Cu3Al in P63/mmc
functional: AM05
remark: doubtful: it includes the strain energy of another functional's geometry
structural energy difference relative to the Fm-3m form: -19.03 meV/atom